## Sb2Se2Te (space group R-3m), -1% uniaxial strain along [11-20]
PET-OMat-S+D3(BJ) (machine-learned potential) results
remark: without LO-TO splitting
highest-frequency Γ mode without LO–TO splitting: 180 cm⁻¹

## Cu₄Pt (space group I4/m)
optB86b-vdW results
mean density of states in a window of roughly ±0.4 eV centred on EF: 0.359 states/eV per atom

## NiAs-type SnIr
HSE results
remark: without LO-TO splitting
highest-frequency Γ mode without LO–TO splitting: 175 cm⁻¹

## Ti₂CAs (space group P6₃/mmc)
rev-vdW-DF2 results
mean density of states in a window of roughly ±0.2 eV centred on EF: 0.610 states/eV per atom

## HgNi₄Sb (space group C2/m)
HSE results
mean density of states in a window of roughly ±0.2 eV centred on EF: 0.426 states/eV per atom
polycrystalline shear modulus in the Voigt-Reuss-Hill approximation: 33.82 GPa
polycrystalline Young's modulus (Hill): 94.62 GPa
isotropic Poisson ratio (VRH): 0.399
polycrystalline longitudinal elastic wave velocity vl: 4.209 km s⁻¹
transverse sound velocity vt of the polycrystalline aggregate: 1.726 km s⁻¹

## RhIr₂ScB₂ (space group Cmmm)
GGA-PBEsol results
minimum optical phonon frequency ω_min at the Γ point (imaginary modes negative): -55.38 cm⁻¹

## CaIr2SiGe (space group I4mm)
r²SCAN results
phonon contribution to the basal-plane electrical resistivity at 300 K: 16.22 μΩ cm
ρph(300 K) along c: 9.966 μΩ cm
λep: 0.226
300 K electron mean free path: 14.16 nm

## LaLuV2O8 (space group I-4m2)
r²SCAN results
electron band mass: 1.22 m_0

## AlGaSe₃ (space group Cc), in the unit cell of GaAlS₃
GGA-PBEsol results
mean electronic dielectric constant ε∞: 8.249
polarization-averaged long-wavelength refractive index: 2.872

## HfSSe (space group P3m1), (0001) biaxial strain, ε = -0.8%
r2SCAN+D3(BJ) results
out-of-plane strain normal to (0001): 0.341 %

## ordered Zn₀.₅Hg₀.₅Se₀.₇₅Te₀.₂₅ (space group P3m1), in the unit cell of Cd₂Hg₂Se₃Te
GGA-PBEsol results
minimum optical phonon frequency ω_min at the Γ point (imaginary modes negative): 24.73 cm⁻¹

## YNiAuZn (space group R3m)
GGA-PBEsol results
mean density of states in a window of roughly ±0.2 eV centred on EF: 0.555 states/eV per atom
average Fermi velocity: 5.319 10⁵ m/s